Computed values

1. TaMo5 [P2/m], -2% uniaxial strain along [100]: CHGNet 0.3.0 (machine-learned potential) lowest zone-centre optic mode frequency (negative when imaginary) 50.56 cm^-1